Relaxed structures from a DFT study of Mn at the coincidence interface of Cu(111) with two sheets of 2H-MoS2

They can include metastable forms and reference structures, such as a clean host or a free molecule. Learned potentials proposed many of the starting structures, and made any amorphous part.

A periodic cell (Cu113MnMo24S48, net moment 4.3 μB), relaxed in r2SCAN+rVV10 with the first 31 atoms held:
186
Lattice="-10.0695 4.3602 0 1.2587 -10.9005 0 0 0 24.2559" pbc="T T T"
Cu -2.632 -4.004 0.628
Cu -3.869 -6.248 0.667
Cu -1.297 -6.196 0.668
Cu -5.198 -4.065 0.668
Cu -0.071 -3.953 0.667
Cu -3.957 -1.812 0.667
Cu -1.402 -1.752 0.668
Cu 1.121 -10.512 0.813
Cu -2.593 -8.385 0.753
Cu -0.075 -8.361 0.813
Cu -6.429 -6.229 0.761
Cu -7.684 -4.04 0.813
Cu -8.876 -1.82 0.761
Cu -6.446 -1.847 0.753
Cu -7.65 0.378 0.776
Cu -5.177 0.36 0.776
Cu -2.661 0.397 0.761
Cu -6.398 2.511 0.776
Cu -8.927 2.58 0.753
S -2.632 -4.004 22.599
S -2.005 -9.454 22.706
S -7.037 -7.277 22.706
S -3.888 -6.867 22.655
S -0.783 -6.52 22.654
S -8.926 -4.731 22.714
S -5.735 -4.347 22.654
S -7.665 -1.823 22.706
S -4.483 -1.485 22.655
S -1.378 -1.145 22.654
S -9.595 0.699 22.655
S -6.408 1.083 22.722
Cu -2.607 -6.901 2.735
Cu -3.884 -4.744 2.693
Cu -1.369 -4.722 2.693
Cu -5.152 -2.582 2.735
Cu -2.646 -2.555 2.694
Cu -0.138 -2.536 2.733
Cu -1.364 -9.085 2.812
Cu -7.68 -6.906 2.811
Cu -5.136 -6.911 2.764
Cu -0.104 -6.898 2.788
Cu -6.402 -4.753 2.785
Cu -7.67 -2.566 2.807
Cu -8.937 -0.362 2.766
Cu -6.413 -0.389 2.786
Cu -3.897 -0.387 2.766
Cu -1.395 -0.369 2.787
Cu -7.679 1.819 2.786
Cu -5.135 1.809 2.782
Cu -8.927 -4.733 2.854
Cu -3.88 -7.639 4.801
Cu -1.376 -7.628 4.831
Cu -5.134 -5.462 4.813
Cu -2.63 -5.452 4.789
Cu -0.131 -5.45 4.819
Cu -6.405 -3.291 4.819
Cu -3.884 -3.295 4.789
Cu -1.383 -3.284 4.784
Cu -7.677 -1.106 4.819
Cu -5.146 -1.127 4.81
Cu -2.64 -1.125 4.82
Cu -0.129 -1.11 4.827
Cu -8.945 1.08 4.807
Cu -6.409 1.073 4.806
Cu -3.889 1.066 4.821
Cu -7.664 3.262 4.822
Cu -0.123 -9.832 4.857
Cu -7.659 -5.466 4.857
Cu -8.934 -3.276 4.856
Cu -7.678 0.342 6.84
Cu -5.148 0.33 6.843
Cu -6.407 2.523 6.843
Cu 1.136 -10.563 6.888
Cu -2.63 -8.372 6.863
Cu -0.125 -8.366 6.889
Cu -6.395 -6.198 6.886
Cu -3.88 -6.203 6.871
Cu -1.387 -6.177 6.902
Cu -7.667 -4.017 6.886
Cu -5.149 -4.014 6.878
Cu -2.623 -4.01 6.89
Cu -0.129 -4.007 6.887
Cu -3.892 -1.861 6.895
Cu -8.939 -1.824 6.882
Cu -6.409 -1.846 6.861
Cu -1.384 -1.847 6.894
Cu -2.643 0.328 6.883
Cu -8.939 2.523 6.861
Cu -1.384 -9.119 8.909
Cu -5.14 -6.965 8.927
Cu -7.676 -6.94 8.908
Cu -0.115 -6.909 8.944
Cu -6.422 -4.766 8.942
Cu -8.94 -4.746 8.909
Cu -7.669 -2.562 8.905
Cu -8.925 -0.368 8.92
Cu -6.416 -0.383 8.864
Cu -3.916 -0.403 8.927
Cu -1.39 -0.394 8.94
Cu -7.684 1.786 8.863
Cu -5.152 1.785 8.866
Cu -2.604 -6.953 8.969
Mn -3.883 -4.757 9.015
Cu -1.346 -4.733 9.011
Cu -5.177 -2.559 8.969
Cu -0.125 -2.558 8.963
Cu -2.64 -2.546 9.01
Cu -6.417 1.063 10.846
Cu -0.128 -9.825 10.92
Cu -7.689 -5.503 10.922
Cu -8.908 -3.303 10.92
Cu -7.669 -1.098 10.897
Cu -3.918 1.059 10.902
Cu -7.664 3.218 10.902
Cu -3.864 -7.72 10.974
Cu -1.319 -7.687 10.99
Cu -0.048 -5.451 11.029
Cu -6.459 -3.336 10.984
Cu -5.232 -1.105 10.981
Cu -2.699 -1.069 11.029
Cu -0.131 -1.067 10.982
Cu -8.896 1.118 10.969
Cu -5.173 -5.562 11.066
Cu -2.591 -5.519 11.099
Cu -3.95 -3.303 11.103
Cu -1.376 -3.251 11.065
S -3.676 -8.698 13.265
S -0.553 -8.351 13.263
S -8.713 -6.577 13.259
S -5.542 -6.149 13.31
S -7.425 -3.633 13.262
S -1.182 -2.948 13.345
S -9.385 -1.102 13.299
S -6.165 -0.755 13.268
S -3.028 -0.415 13.3
S -8.108 1.793 13.263
S -2.429 -5.795 13.361
S -4.271 -3.282 13.364
Mo -8.921 -4.734 14.844
Mo -6.403 1.08 14.837
Mo -1.997 -9.462 14.854
Mo -7.033 -7.275 14.855
Mo -3.888 -6.91 14.896
Mo -0.745 -6.557 14.9
Mo -5.776 -4.358 14.9
Mo -7.667 -1.827 14.855
Mo -4.508 -1.462 14.899
Mo -1.36 -1.107 14.893
Mo -9.556 0.711 14.889
Mo -2.625 -4.006 14.95
S -3.679 -8.751 16.415
S -0.524 -8.393 16.419
S -8.695 -6.535 16.416
S -5.58 -6.19 16.44
S -7.478 -3.636 16.419
S -9.33 -1.109 16.438
S -6.21 -0.724 16.416
S -3.038 -0.359 16.439
S -8.066 1.812 16.412
S -2.418 -5.848 16.48
S -4.324 -3.267 16.481
S -1.135 -2.905 16.476
S -3.912 -6.93 19.521
S -0.73 -6.566 19.523
S -5.801 -4.372 19.523
S -2.632 -4.005 19.475
S -4.525 -1.435 19.52
S -1.365 -1.078 19.523
S -9.529 0.709 19.52
S -2.007 -9.441 19.551
S -7.048 -7.286 19.551
S -8.925 -4.732 19.564
S -7.652 -1.829 19.551
S -6.408 1.082 19.557
Mo -2.429 -5.818 21.043
Mo -4.303 -3.274 21.043
Mo -1.163 -2.923 21.043
Mo -3.687 -8.725 21.109
Mo -0.539 -8.363 21.114
Mo -8.716 -6.554 21.114
Mo -5.573 -6.183 21.087
Mo -7.453 -3.639 21.115
Mo -9.345 -1.103 21.086
Mo -6.191 -0.732 21.108
Mo -3.048 -0.369 21.086
Mo -8.088 1.801 21.108

A periodic cell (Cu113MnMo24S48, net moment 4.3 μB), relaxed in r2SCAN+rVV10 with the first 31 atoms held:
186
Lattice="-10.0695 4.3602 0 1.2587 -10.9005 0 0 0 24.2559" pbc="T T T"
Cu -2.632 -4.004 0.628
Cu -3.869 -6.248 0.667
Cu -1.297 -6.196 0.668
Cu -5.198 -4.065 0.668
Cu -0.071 -3.953 0.667
Cu -3.957 -1.812 0.667
Cu -1.402 -1.752 0.668
Cu 1.121 -10.512 0.813
Cu -2.593 -8.385 0.753
Cu -0.075 -8.361 0.813
Cu -6.429 -6.229 0.761
Cu -7.684 -4.04 0.813
Cu -8.876 -1.82 0.761
Cu -6.446 -1.847 0.753
Cu -7.65 0.378 0.776
Cu -5.177 0.36 0.776
Cu -2.661 0.397 0.761
Cu -6.398 2.511 0.776
Cu -8.927 2.58 0.753
S -2.632 -4.004 22.599
S -2.005 -9.454 22.706
S -7.037 -7.277 22.706
S -3.888 -6.867 22.655
S -0.783 -6.52 22.654
S -8.926 -4.731 22.714
S -5.735 -4.347 22.654
S -7.665 -1.823 22.706
S -4.483 -1.485 22.655
S -1.378 -1.145 22.654
S -9.595 0.699 22.655
S -6.408 1.083 22.722
Cu -2.605 -6.903 2.735
Cu -3.882 -4.747 2.694
Cu -1.367 -4.724 2.695
Cu -5.149 -2.586 2.736
Cu -2.643 -2.559 2.696
Cu -0.138 -2.54 2.737
Cu -1.361 -9.088 2.809
Cu -7.678 -6.909 2.811
Cu -5.134 -6.913 2.765
Cu -0.1 -6.9 2.785
Cu -6.402 -4.754 2.784
Cu -7.664 -2.569 2.811
Cu -8.931 -0.363 2.763
Cu -6.41 -0.39 2.785
Cu -3.894 -0.392 2.761
Cu -1.393 -0.372 2.786
Cu -7.677 1.817 2.787
Cu -5.133 1.809 2.784
Cu -8.925 -4.736 2.854
Cu -3.876 -7.637 4.807
Cu -1.369 -7.634 4.825
Cu -5.136 -5.464 4.811
Cu -2.626 -5.458 4.792
Cu -0.118 -5.453 4.809
Cu -6.394 -3.3 4.826
Cu -3.879 -3.305 4.795
Cu -1.384 -3.296 4.796
Cu -7.669 -1.109 4.819
Cu -5.141 -1.13 4.805
Cu -2.635 -1.132 4.815
Cu -0.127 -1.117 4.828
Cu -8.939 1.076 4.809
Cu -6.404 1.072 4.808
Cu -3.885 1.058 4.811
Cu -7.661 3.257 4.824
Cu -0.12 -9.836 4.856
Cu -7.659 -5.472 4.856
Cu -8.927 -3.28 4.856
Cu -2.624 -8.388 6.849
Cu -7.669 0.339 6.842
Cu -5.143 0.323 6.839
Cu 1.137 -10.572 6.887
Cu -0.117 -8.372 6.891
Cu -6.398 -6.204 6.884
Cu -3.887 -6.188 6.877
Cu -1.362 -6.18 6.881
Cu -7.657 -4.026 6.886
Cu -5.134 -4.028 6.896
Cu -2.629 -4.032 6.921
Cu -0.123 -4.015 6.888
Cu -6.396 -1.856 6.858
Cu -3.885 -1.87 6.883
Cu -1.384 -1.864 6.893
Cu -8.921 -1.829 6.881
Cu -2.636 0.318 6.877
Cu -8.935 2.515 6.864
Cu -6.398 2.525 6.851
Cu -1.355 -9.139 8.907
Cu -5.147 -6.953 8.934
Cu -7.671 -6.945 8.909
Cu -0.079 -6.914 8.949
Cu -8.914 -4.763 8.91
Cu -6.386 -4.769 8.943
Cu -7.645 -2.579 8.904
Cu -8.923 -0.371 8.921
Cu -6.416 -0.409 8.859
Cu -3.911 -0.423 8.913
Cu -1.391 -0.425 8.935
Cu -7.67 1.783 8.867
Cu -5.152 1.759 8.87
Mn -2.613 -6.936 8.989
Cu -3.893 -4.744 9.015
Cu -1.356 -4.718 9.015
Cu -5.153 -2.581 8.961
Cu -2.643 -2.58 9.006
Cu -0.113 -2.562 8.961
Cu -6.409 1.039 10.848
Cu -0.103 -9.846 10.911
Cu -7.664 -5.513 10.922
Cu -8.887 -3.315 10.923
Cu -7.662 -1.107 10.896
Cu -3.898 1.038 10.884
Cu -7.649 3.204 10.91
Cu -3.859 -7.757 11.04
Cu -1.293 -7.71 11.036
Cu -5.146 -5.567 11.031
Cu -0.05 -5.459 11.028
Cu -6.447 -3.341 10.983
Cu -5.217 -1.122 10.965
Cu -2.686 -1.084 11.019
Cu -0.114 -1.077 10.978
Cu -8.889 1.107 10.97
Cu -2.589 -5.512 11.105
Cu -3.941 -3.313 11.07
Cu -1.364 -3.248 11.068
S -3.702 -8.662 13.281
S -0.579 -8.315 13.27
S -8.731 -6.544 13.253
S -5.557 -6.119 13.302
S -7.45 -3.604 13.258
S -4.289 -3.26 13.348
S -1.2 -2.92 13.346
S -9.408 -1.073 13.299
S -6.19 -0.722 13.261
S -3.048 -0.38 13.289
S -8.126 1.824 13.264
S -2.452 -5.759 13.371
Mo -8.942 -4.704 14.842
Mo -6.427 1.109 14.841
Mo -2.019 -9.433 14.855
Mo -7.05 -7.242 14.854
Mo -3.91 -6.873 14.904
Mo -0.768 -6.522 14.903
Mo -5.795 -4.33 14.895
Mo -7.687 -1.797 14.851
Mo -4.528 -1.436 14.886
Mo -1.38 -1.075 14.886
Mo -9.575 0.742 14.89
Mo -2.647 -3.973 14.953
S -3.7 -8.721 16.419
S -0.545 -8.363 16.418
S -8.716 -6.505 16.412
S -5.604 -6.156 16.442
S -7.497 -3.606 16.415
S -9.347 -1.078 16.439
S -6.226 -0.699 16.411
S -3.061 -0.335 16.432
S -8.087 1.844 16.414
S -2.438 -5.812 16.486
S -4.348 -3.233 16.476
S -1.155 -2.871 16.474
S -3.912 -6.929 19.521
S -0.73 -6.566 19.523
S -5.801 -4.371 19.523
S -2.632 -4.004 19.474
S -4.526 -1.434 19.521
S -1.365 -1.076 19.523
S -9.53 0.71 19.52
S -2.007 -9.441 19.551
S -7.048 -7.285 19.551
S -8.926 -4.731 19.564
S -7.653 -1.828 19.551
S -6.409 1.082 19.557
Mo -2.429 -5.817 21.043
Mo -4.303 -3.274 21.043
Mo -1.164 -2.923 21.043
Mo -3.687 -8.724 21.109
Mo -0.539 -8.362 21.114
Mo -8.715 -6.553 21.114
Mo -5.574 -6.182 21.087
Mo -7.452 -3.638 21.114
Mo -9.345 -1.102 21.087
Mo -6.192 -0.731 21.108
Mo -3.048 -0.369 21.087
Mo -8.088 1.801 21.108

A periodic cell (Cu113MnMo24S48, net moment 4.2 μB), relaxed in r2SCAN+rVV10 with the first 31 atoms held:
186
Lattice="-10.0695 4.3602 0 1.2587 -10.9005 0 0 0 24.2559" pbc="T T T"
Cu -2.632 -4.004 0.628
Cu -3.869 -6.248 0.667
Cu -1.297 -6.196 0.668
Cu -5.198 -4.065 0.668
Cu -0.071 -3.953 0.667
Cu -3.957 -1.812 0.667
Cu -1.402 -1.752 0.668
Cu 1.121 -10.512 0.813
Cu -2.593 -8.385 0.753
Cu -0.075 -8.361 0.813
Cu -6.429 -6.229 0.761
Cu -7.684 -4.04 0.813
Cu -8.876 -1.82 0.761
Cu -6.446 -1.847 0.753
Cu -7.65 0.378 0.776
Cu -5.177 0.36 0.776
Cu -2.661 0.397 0.761
Cu -6.398 2.511 0.776
Cu -8.927 2.58 0.753
S -2.632 -4.004 22.599
S -2.005 -9.454 22.706
S -7.037 -7.277 22.706
S -3.888 -6.867 22.655
S -0.783 -6.52 22.654
S -8.926 -4.731 22.714
S -5.735 -4.347 22.654
S -7.665 -1.823 22.706
S -4.483 -1.485 22.655
S -1.378 -1.145 22.654
S -9.595 0.699 22.655
S -6.408 1.083 22.722
Cu -2.61 -6.9 2.737
Cu -3.884 -4.742 2.693
Cu -1.37 -4.721 2.693
Cu -5.151 -2.578 2.737
Cu -2.645 -2.554 2.693
Cu -0.138 -2.537 2.736
Cu -1.365 -9.085 2.811
Cu -7.678 -6.906 2.811
Cu -5.136 -6.91 2.768
Cu -0.104 -6.897 2.785
Cu -6.401 -4.75 2.785
Cu -7.666 -2.564 2.812
Cu -8.935 -0.361 2.767
Cu -6.412 -0.385 2.789
Cu -3.897 -0.385 2.767
Cu -1.394 -0.369 2.785
Cu -7.678 1.819 2.789
Cu -5.137 1.813 2.789
Cu -8.926 -4.732 2.852
Cu -3.884 -7.63 4.815
Cu -1.378 -7.629 4.828
Cu -5.134 -5.457 4.815
Cu -0.13 -5.45 4.814
Cu -2.631 -5.45 4.79
Cu -6.398 -3.287 4.827
Cu -3.884 -3.292 4.79
Cu -1.388 -3.287 4.789
Cu -7.674 -1.1 4.826
Cu -5.146 -1.117 4.815
Cu -2.638 -1.121 4.814
Cu -0.127 -1.112 4.826
Cu -8.942 1.079 4.814
Cu -6.41 1.078 4.818
Cu -3.892 1.072 4.826
Cu -7.665 3.262 4.826
Cu -0.122 -9.831 4.851
Cu -7.659 -5.463 4.851
Cu -8.932 -3.274 4.852
Cu 1.136 -10.563 6.878
Cu -2.639 -8.364 6.871
Cu -0.123 -8.365 6.879
Cu -6.397 -6.195 6.877
Cu -3.88 -6.181 6.884
Cu -1.383 -6.177 6.889
Cu -7.66 -4.013 6.88
Cu -5.136 -4.017 6.889
Cu -2.636 -4.013 6.903
Cu -0.136 -4.007 6.882
Cu -3.891 -1.852 6.883
Cu -8.934 -1.821 6.876
Cu -6.401 -1.836 6.871
Cu -1.388 -1.847 6.887
Cu -7.673 0.347 6.862
Cu -5.153 0.343 6.863
Cu -2.644 0.335 6.876
Cu -8.936 2.518 6.869
Cu -6.409 2.529 6.863
Cu -1.386 -9.1 8.894
Cu -7.672 -6.934 8.893
Cu -5.124 -6.932 8.914
Cu -2.616 -6.92 8.95
Cu -0.115 -6.899 8.929
Cu -6.393 -4.762 8.93
Cu -8.93 -4.745 8.895
Cu -7.663 -2.56 8.894
Cu -0.134 -2.548 8.947
Cu -8.94 -0.355 8.912
Cu -6.415 -0.368 8.914
Cu -3.917 -0.407 8.914
Cu -1.402 -0.392 8.928
Cu -7.657 1.789 8.912
Cu -5.168 1.786 8.914
Cu -3.883 -4.754 8.996
Cu -1.376 -4.727 8.995
Cu -5.161 -2.584 8.95
Cu -2.653 -2.569 8.995
Cu -0.118 -9.819 10.904
Cu -7.686 -5.478 10.905
Cu -8.921 -3.301 10.905
Cu -7.696 -1.118 10.885
Cu -8.941 1.125 10.947
Cu -3.88 1.052 10.885
Cu -7.667 3.269 10.884
Cu -3.842 -7.673 10.951
Cu -1.321 -7.678 10.968
Cu -5.16 -5.531 11.015
Cu -0.068 -5.447 11.013
Cu -6.466 -3.33 10.97
Cu -5.201 -1.149 10.952
Cu -2.685 -1.077 11.013
Cu -0.127 -1.05 10.966
Cu -2.589 -5.495 11.054
Cu -3.941 -3.321 11.054
Cu -1.382 -3.237 11.053
Mn -6.415 1.068 11.217
S -3.668 -8.699 13.227
S -0.552 -8.357 13.246
S -8.714 -6.578 13.246
S -7.431 -3.637 13.247
S -6.169 -0.768 13.228
S -8.119 1.795 13.226
S -5.543 -6.145 13.283
S -2.434 -5.793 13.334
S -4.271 -3.289 13.334
S -1.184 -2.951 13.332
S -9.392 -1.107 13.281
S -3.022 -0.42 13.281
Mo -1.996 -9.471 14.837
Mo -7.027 -7.272 14.836
Mo -8.922 -4.737 14.831
Mo -7.675 -1.828 14.837
Mo -6.405 1.076 14.81
Mo -3.895 -6.907 14.874
Mo -0.752 -6.56 14.879
Mo -5.775 -4.361 14.88
Mo -2.629 -4.01 14.93
Mo -4.504 -1.466 14.874
Mo -1.359 -1.11 14.879
Mo -9.557 0.701 14.872
S -3.684 -8.754 16.387
S -0.528 -8.395 16.402
S -8.693 -6.539 16.401
S -5.579 -6.191 16.424
S -7.477 -3.637 16.403
S -9.336 -1.114 16.423
S -6.209 -0.724 16.388
S -3.041 -0.365 16.423
S -8.063 1.808 16.387
S -2.424 -5.851 16.46
S -4.325 -3.267 16.461
S -1.137 -2.912 16.459
S -3.912 -6.93 19.52
S -0.73 -6.567 19.522
S -5.801 -4.372 19.522
S -2.632 -4.005 19.473
S -4.525 -1.435 19.52
S -1.365 -1.078 19.522
S -9.529 0.709 19.52
S -2.007 -9.442 19.55
S -7.048 -7.286 19.551
S -8.925 -4.732 19.564
S -7.652 -1.829 19.55
S -6.408 1.082 19.556
Mo -2.429 -5.817 21.042
Mo -4.303 -3.274 21.042
Mo -1.164 -2.923 21.042
Mo -3.687 -8.724 21.108
Mo -0.539 -8.363 21.114
Mo -8.716 -6.554 21.114
Mo -5.573 -6.183 21.087
Mo -7.452 -3.639 21.114
Mo -9.345 -1.103 21.086
Mo -6.191 -0.732 21.108
Mo -3.047 -0.369 21.086
Mo -8.087 1.801 21.108

A periodic cell (Cu113MnMo24S48, net moment 4.3 μB), relaxed in r2SCAN+rVV10 with the first 31 atoms held:
186
Lattice="-10.0695 4.3602 0 1.2587 -10.9005 0 0 0 24.2559" pbc="T T T"
Cu -2.632 -4.004 0.628
Cu -3.869 -6.248 0.667
Cu -1.297 -6.196 0.668
Cu -5.198 -4.065 0.668
Cu -0.071 -3.953 0.667
Cu -3.957 -1.812 0.667
Cu -1.402 -1.752 0.668
Cu 1.121 -10.512 0.813
Cu -2.593 -8.385 0.753
Cu -0.075 -8.361 0.813
Cu -6.429 -6.229 0.761
Cu -7.684 -4.04 0.813
Cu -8.876 -1.82 0.761
Cu -6.446 -1.847 0.753
Cu -7.65 0.378 0.776
Cu -5.177 0.36 0.776
Cu -2.661 0.397 0.761
Cu -6.398 2.511 0.776
Cu -8.927 2.58 0.753
S -2.632 -4.004 22.599
S -2.005 -9.454 22.706
S -7.037 -7.277 22.706
S -3.888 -6.867 22.655
S -0.783 -6.52 22.654
S -8.926 -4.731 22.714
S -5.735 -4.347 22.654
S -7.665 -1.823 22.706
S -4.483 -1.485 22.655
S -1.378 -1.145 22.654
S -9.595 0.699 22.655
S -6.408 1.083 22.722
Cu -2.603 -6.901 2.736
Cu -3.881 -4.743 2.692
Cu -1.365 -4.722 2.695
Cu -5.147 -2.582 2.736
Cu -2.641 -2.556 2.696
Cu -0.135 -2.539 2.737
Cu -1.357 -9.085 2.809
Cu -7.676 -6.907 2.811
Cu -5.131 -6.911 2.767
Cu -0.097 -6.897 2.785
Cu -6.397 -4.753 2.787
Cu -7.661 -2.567 2.809
Cu -8.931 -0.362 2.765
Cu -6.405 -0.386 2.782
Cu -3.891 -0.386 2.765
Cu -1.389 -0.373 2.783
Cu -7.675 1.818 2.787
Cu -5.13 1.813 2.787
Cu -8.92 -4.733 2.852
Cu -0.111 -9.839 4.846
Cu -3.87 -7.631 4.813
Cu -1.364 -7.629 4.826
Cu -5.126 -5.462 4.818
Cu -0.12 -5.451 4.816
Cu -2.626 -5.45 4.787
Cu -6.39 -3.294 4.827
Cu -3.875 -3.296 4.792
Cu -1.378 -3.292 4.796
Cu -7.66 -1.101 4.812
Cu -5.135 -1.122 4.805
Cu -2.628 -1.124 4.815
Cu -0.12 -1.116 4.829
Cu -8.936 1.077 4.812
Cu -6.399 1.077 4.807
Cu -3.877 1.073 4.821
Cu -7.657 3.26 4.823
Cu -7.652 -5.467 4.857
Cu -8.919 -3.276 4.852
Cu -7.66 0.348 6.844
Cu -5.131 0.34 6.839
Cu -6.392 2.531 6.847
Cu 1.15 -10.572 6.886
Cu -2.613 -8.36 6.871
Cu -0.106 -8.382 6.873
Cu -6.387 -6.2 6.883
Cu -3.872 -6.185 6.892
Cu -1.382 -6.173 6.885
Cu -7.65 -4.017 6.89
Cu -5.124 -4.021 6.891
Cu -2.627 -4.016 6.912
Cu -0.121 -4.017 6.899
Cu -3.876 -1.855 6.88
Cu -1.374 -1.856 6.895
Cu -8.907 -1.817 6.869
Cu -6.383 -1.844 6.856
Cu -2.627 0.328 6.877
Cu -8.929 2.516 6.866
Cu -1.376 -9.126 8.911
Cu -7.652 -6.949 8.909
Cu -5.117 -6.937 8.928
Cu -8.892 -4.766 8.913
Cu -6.366 -4.768 8.936
Cu -7.617 -2.564 8.909
Cu -6.392 -0.39 8.857
Cu -3.904 -0.412 8.911
Cu -1.383 -0.405 8.934
Cu -8.906 -0.333 8.934
Cu -7.646 1.802 8.87
Cu -5.134 1.79 8.869
Cu -2.629 -6.932 8.981
Mn -0.097 -6.904 8.97
Cu -3.865 -4.757 9.007
Cu -1.372 -4.709 9.019
Cu -5.126 -2.587 8.951
Cu -2.633 -2.562 9.003
Cu -0.109 -2.552 8.971
Cu -6.392 1.057 10.848
Cu -0.099 -9.825 10.905
Cu -7.645 -5.499 10.915
Cu -7.641 -1.093 10.896
Cu -3.895 1.04 10.896
Cu -7.631 3.229 10.907
Cu -3.845 -7.736 10.989
Cu -1.304 -7.702 11.047
Cu -5.133 -5.552 11.025
Cu -8.852 -3.31 10.982
Cu -6.414 -3.33 10.967
Cu -5.201 -1.116 10.954
Cu -2.677 -1.077 11.018
Cu -0.105 -1.055 10.984
Cu -8.871 1.134 10.985
Cu -2.573 -5.519 11.071
Cu -0.026 -5.436 11.074
Cu -3.921 -3.315 11.06
Cu -1.354 -3.238 11.071
S -3.733 -8.683 13.271
S -0.62 -8.335 13.284
S -5.595 -6.141 13.291
S 0.621 -5.443 13.321
S -7.504 -3.619 13.25
S -4.324 -3.275 13.336
S -6.235 -0.74 13.257
S -3.083 -0.396 13.29
S -8.168 1.8 13.269
S -10.031 4.334 13.257
S -2.484 -5.781 13.353
S -1.232 -2.936 13.35
Mo -8.983 -4.725 14.846
Mo -6.462 1.092 14.837
Mo -2.059 -9.451 14.861
Mo -7.088 -7.261 14.852
Mo -3.946 -6.892 14.894
Mo -0.809 -6.541 14.909
Mo -5.834 -4.347 14.881
Mo -2.685 -3.995 14.943
Mo -7.725 -1.814 14.854
Mo -4.567 -1.454 14.879
Mo -1.418 -1.094 14.891
Mo -9.614 0.728 14.903
S -3.741 -8.735 16.417
S -0.583 -8.383 16.425
S -8.751 -6.526 16.415
S -5.638 -6.17 16.432
S -7.53 -3.627 16.411
S -9.385 -1.097 16.447
S -6.261 -0.715 16.408
S -3.103 -0.356 16.433
S -8.118 1.83 16.416
S -2.482 -5.829 16.481
S -4.387 -3.255 16.464
S -1.201 -2.891 16.478
S -3.913 -6.93 19.521
S -0.732 -6.566 19.523
S -5.802 -4.372 19.523
S -2.634 -4.005 19.474
S -4.527 -1.434 19.521
S -1.367 -1.077 19.523
S -9.53 0.71 19.52
S -2.008 -9.441 19.55
S -7.049 -7.285 19.551
S -8.927 -4.732 19.564
S -7.654 -1.829 19.551
S -6.41 1.082 19.558
Mo -2.431 -5.817 21.043
Mo -4.303 -3.274 21.043
Mo -1.165 -2.923 21.043
Mo -3.687 -8.724 21.108
Mo -0.54 -8.363 21.114
Mo -8.716 -6.553 21.115
Mo -5.573 -6.183 21.087
Mo -7.454 -3.638 21.114
Mo -9.346 -1.102 21.086
Mo -6.192 -0.732 21.109
Mo -3.049 -0.368 21.087
Mo -8.089 1.801 21.108
